Computed values

With r2SCAN+D3(BJ)-ATM, we obtain for a neutral In-on-As antisite (site 2 of 4) in In2AlPAs2 [P3m1] (48-atom cell) (remark: doubtful) a net spin magnetisation per cell of 0.211 μ_B and a largest on-site spin moment of 0.029 μ_B.
With BEEF-vdW, we obtain for a neutral W-site vacancy (V_{W}) (5-fold site) in CrW₂TeO₁₂ [P1, triclinic] (simulation box of 32 atoms) a net spin magnetisation per cell of 6 μ_B and a largest on-site spin moment of 1.417 μ_B.
Calculations on Cr substituting for Co (Cr_{Co}) in monoclinic CoPb₂TeO₆ [C2/m, monoclinic] (on 1 of 4 sublattice sites) with r2SCAN+rVV10 (remark: doubtful: the cell isn't fully relaxed) yield a net spin magnetisation per cell of 11.67 μ_B and a largest on-site spin moment of 2.688 μ_B.
Calculations on a neutral Li-on-Y antisite in LiYS2 [I41/amd] (32-atom cell) with r2SCAN+D3(BJ) (remark: doubtful: the moment doesn't fit the electron count, so bands are partly filled on this k-mesh) yield a net spin magnetisation per cell of 1.557 μ_B and a largest on-site spin moment of 0.133 μ_B.
With PBEsol, we obtain for a neutral I vacancy in Ca4N2ClI [R-3m] (32-atom cell) (remark: doubtful: the moment doesn't fit the electron count, so bands are partly filled on this k-mesh) a net spin magnetisation per cell of 0.778 μ_B and a largest on-site spin moment of 0.015 μ_B.
With PBEsol, we obtain for As substituting for O (As_{O}) (next to 1 Fe) in FeNaK₂O₃ [Cmme, orthorhombic] (on 1 of 12 sublattice sites) a net spin magnetisation per cell of 1 μ_B and a largest on-site spin moment of 3.399 μ_B.
Calculations on Cu substituting for Fe (next to 4 Co, 4 Fe, 2 Ni and 2 Pt) in Fe4CoPtNi2 [Pmm2] (1 in 16) with r²SCAN yield a net spin magnetisation per cell of 59.49 μ_B and a largest on-site spin moment of 3.205 μ_B.
With HSE06, we obtain for Ga substituting for Cr (Ga_{Cr}) in rock salt chromium nitride [Fm3̄m, cubic] (on 1 of 16 sublattice sites) (remark: not the ground state; doubtful) a net spin magnetisation per cell of 45 μ_B.
Calculations on a neutral native Fe interstitial (Feᵢ) in FeMgRb₂H₆ [P3̄m1, trigonal] (simulation box of 60 atoms) with SCAN+rVV10 yield a net spin magnetisation per cell of 4 μ_B and a largest on-site spin moment of 2.745 μ_B.
With OFR2, we obtain for F substituting for O (F_{O}) (6-fold site) in tetragonal double perovskite barium holmium tantalate (x_F = 16.7%) (remark: doubtful) a net spin magnetisation per cell of 3.179 μ_B and a largest on-site spin moment of 3.490 μ_B.
With PBEsol, we obtain for Ca substituting for Pd in L12 FePd3 [Pm-3m] (1 in 24) (remark: doubtful) a net spin magnetisation per cell of 32.23 μ_B.
With mBEEF, we obtain for neutral antisite Ra on the Zr sublattice (Ra_{Zr}) in SnZrRa₂O₆ [Fm3̄m, cubic] (simulation box of 40 atoms) a net spin magnetisation per cell of 2 μ_B and a largest on-site spin moment of 0.346 μ_B.
With r²SCAN, we obtain for Co substituting for Al (site 2 of 2) in D022 NbAl3 [I4/mmm] (1 in 27) (remark: doubtful) a net spin magnetisation per cell of 2.455 μ_B.
With r2SCAN+SOC, we obtain for C substituting for O (C_{O}) (6-fold site) in Ta₂SrBa₃O₉ [P3̄m1, trigonal] (x_C = 11.1%) a net spin magnetisation per cell of 1.999 μ_B and a maximum magnitude of the site-projected orbital moment of 0.010 μ_B.
Calculations on neutral Cu in an interstitial position (Cuᵢ) in SnMnNa₂Se₄ [P4̄, tetragonal] (simulation box of 32 atoms) with LDA (remark: doubtful) yield a net spin magnetisation per cell of 0.327 μ_B and a largest on-site spin moment of 4.591 μ_B.
With r²SCAN, we obtain for a neutral Fe-site vacancy (V_{Fe}) (site 1 of 2) in BiFe₂NaO₆ [R3, rhombohedral] (simulation box of 40 atoms) a net spin magnetisation per cell of 24 μ_B and a largest on-site spin moment of 3.437 μ_B.
With r²SCAN, we obtain for Cd substituting for In in Tl3In2I5 [C2/m] (1 in 6) a net spin magnetisation per cell of 1 μ_B and a largest on-site spin moment of 0.477 μ_B.
With BLYP, we obtain for As substituting for S (next to 2 Hg and 4 Mg) in Mg3HgS4 [Cmmm] (1 in 16) (remark: doubtful) a net spin magnetisation per cell of 0.245 μ_B and a largest on-site spin moment of 0.038 μ_B.
With AM05, we obtain for a neutral N interstitial in InGa6N7 [R3] (28-atom cell) a net spin magnetisation per cell of 1 μ_B and a largest on-site spin moment of 0.354 μ_B.
Calculations on neutral antisite Ga on the P sublattice (Ga_{P}) (site 3 of 8) in ordered Ga₀.₇₅Al₀.₂₅P [P3m1, trigonal] (simulation box of 48 atoms) with vdW-DF2 (remark: doubtful) yield a net spin magnetisation per cell of 0.117 μ_B and a largest on-site spin moment of 0.016 μ_B.
Calculations on H substituting for O (H_{O}) in rock salt barium oxide (on 1 of 16 sublattice sites) with r2SCAN+D3(BJ) (remark: doubtful) yield a net spin magnetisation per cell of 0.000 μ_B and a largest on-site spin moment of 0.000 μ_B.
Calculations on a neutral native P interstitial (Pᵢ) in Al₇P₄As₃ [P1, triclinic] (simulation box of 28 atoms) with TASK yield a net spin magnetisation per cell of 1 μ_B and a largest on-site spin moment of 0.144 μ_B.
Calculations on S substituting for F (S_{F}) in HgCsFCl₂ [P2₁/m, monoclinic] (on 1 of 6 sublattice sites) with PBEsol yield a net spin magnetisation per cell of 1 μ_B and a largest on-site spin moment of 0.476 μ_B.
With r²SCAN, we obtain for Re substituting for Ge in Ag2GeS3 [Cm] (1 in 6) a net spin magnetisation per cell of 1 μ_B and a largest on-site spin moment of 0.503 μ_B.